With MACE-MPA-0 (machine-learned potential), we obtain for the neutral oxygen self-interstitial in delafossite CuInO$_2$ (28-atom simulation cell, with respect to the elemental phases) a ΔE$_f$ of -0.42 eV.
With optB88-vdW, we obtain for a neutral zirconium-site vacancy (4-fold site) in rhombohedral Zr$_3$Ge$_3$N$_8$ [#166] (28-atom simulation cell, with respect to the elemental phases) (remark: doubtful: it includes the strain energy of another functional's geometry) a ΔE$_f$ of 10.79 eV.
With rSCAN, we obtain for a neutral P interstitial in Li4BaP2 [I41/amd] (28-atom cell, from the pure elements) (remark: doubtful: it includes the strain energy of another functional's geometry) a ΔE$_f$ of 0.91 eV.
Calculations on a neutral oxygen-site vacancy in cuprite Cu$_2$O (supercell size: 24 atoms, chemical potential limit: O-rich) with r²SCAN (remark: doubtful: it includes the strain energy of another functional's geometry) yield a ΔE$_f$ of 2.92 eV.
Calculations on neutral antisite germanium on the palladium sublattice in tetragonal IrPdGe [#129] (24-atom simulation cell, with respect to the elemental phases) with GGA-PBEsol (remark: doubtful: the cell's symmetry or starting geometry may have kept it from a lower structure) yield a ΔE$_f$ of -0.40 eV.
With r²SCAN, we obtain for a neutral germanium-site vacancy in monoclinic ordered Ge$_{0.25}$Si$_{0.75}$O$_2$ [#10] (48-atom simulation cell, with respect to the elemental phases) (remark: doubtful: it includes the strain energy of another functional's geometry) a ΔE$_f$ of 11.86 eV.
With GGA-PBE, we obtain for a neutral silicon-site vacancy in ringwoodite (Mg$_2$SiO$_4$) (56-atom simulation cell, with respect to the elemental phases) a ΔE$_f$ of 15.75 eV.
Calculations on a neutral molybdenum-site vacancy in α-MoCl$_3$ [#12] (supercell size: 32 atoms, chemical potential limit: Cl-rich) with rVV10 yield a ΔE$_f$ of -2.39 eV.
Calculations on a neutral molybdenum-site vacancy in trigonal ordered W$_{0.75}$Mo$_{0.25}$N [#156] (32-atom simulation cell, with respect to the elemental phases) with WC (remark: doubtful: it includes the strain energy of another functional's geometry) yield a ΔE$_f$ of 2.09 eV.
With GGA-PBEsol, we obtain for neutral antisite phosphorus on the cobalt sublattice in cubic CoP$_3$ [#204] (supercell size: 32 atoms, chemical potential limit: Co-rich) a ΔE$_f$ of 4.43 eV.
With GGA-PBEsol, we obtain for a neutral lithium interstitial in tetragonal HfSi$_5$N$_8$ [#82] (28-atom simulation cell, with respect to the elemental phases) a ΔE$_f$ of 2.63 eV.
Calculations on a neutral iron-site vacancy (site 1 of 2) in monoclinic LuScFe$_4$O$_8$ [#12] (28-atom simulation cell, with respect to the elemental phases) with GGA-PBEsol (remark: not the ground state; doubtful) yield a ΔE$_f$ of 0.83 eV.
With GGA-PBE, we obtain for neutral antisite carbon on the silicon sublattice (site 3 of 3) in trigonal V$_2$Si$_3$C$_5$ [#156] (40-atom simulation cell, with respect to the elemental phases) a ΔE$_f$ of 3.78 eV.
With GGA-PBEsol, we obtain for a neutral oxygen-site vacancy (next to 3 Mg and 3 Zn) in trigonal Mg$_2$ZnO$_3$ [#164] (24-atom simulation cell, with respect to the elemental phases) a ΔE$_f$ of 5.32 eV.
With LDA, we obtain for neutral antisite tin on the silicon sublattice (site 1 of 9) in monoclinic ordered Sn$_{0.1}$Si$_{0.9}$ [#8] (supercell size: 30 atoms, chemical potential limit: Si-rich) (remark: doubtful: it includes the strain energy of another functional's geometry) a ΔE$_f$ of -0.57 eV.
With PET-OMAD-S (machine-learned potential), we obtain for a neutral titanium-site vacancy (next to 1 C and 2 N) in orthorhombic HfTi$_3$CN [#38] (24-atom simulation cell, with respect to the elemental phases) a ΔE$_f$ of 3.89 eV.
Calculations on a neutral nitrogen-site vacancy (next to 6 Mo) in hexagonal ordered Mo$_{0.5}$W$_{0.5}$N [#187] (32-atom simulation cell, with respect to the elemental phases) with GGA-PBEsol yield a ΔE$_f$ of 0.57 eV.
Calculations on a neutral germanium-site vacancy in tetragonal GeO$_2$ [#96] (supercell size: 24 atoms, chemical potential limit: O-rich) with PBEsol+D3 (remark: doubtful: it includes the strain energy of another functional's geometry) yield a ΔE$_f$ of 6.32 eV.
Calculations on a neutral W vacancy in WSiC2 [P63mc] (32-atom cell, from the pure elements) with GGA-PBEsol yield a ΔE$_f$ of 2.62 eV.
With GGA-PBEsol, we obtain for a neutral Ta vacancy (3-fold site) in TaN [P-62m] (36-atom cell, Ta-rich) (remark: doubtful: it includes the strain energy of another functional's geometry) a ΔE$_f$ of 4.78 eV.
With GGA-PBE, we obtain for a neutral sulfur-site vacancy (6-fold site) in hexagonal V$_3$S$_4$ [#176] (supercell size: 28 atoms, chemical potential limit: S-rich) a ΔE$_f$ of 2.39 eV.
With GGA-PBEsol, we obtain for a neutral oxygen-site vacancy (3-fold site) in monoclinic YNbO$_4$ [#13] (24-atom simulation cell, with respect to the elemental phases) a ΔE$_f$ of 6.32 eV.
Calculations on neutral antisite gallium on the tellurium sublattice (site 2 of 3) in trigonal ordered GaTe$_{0.75}$Se$_{0.25}$ [#156] (32-atom simulation cell, with respect to the elemental phases) with vdW-DF (remark: doubtful: it includes the strain energy of another functional's geometry) yield a ΔE$_f$ of 1.72 eV.
With r²SCAN+D3(BJ), we obtain for neutral antisite lead on the bismuth sublattice (site 1 of 2) in kochkarite (PbBi$_4$Te$_7$) (36-atom simulation cell, with respect to the elemental phases) (remark: doubtful: it includes the strain energy of another functional's geometry) a ΔE$_f$ of 0.11 eV.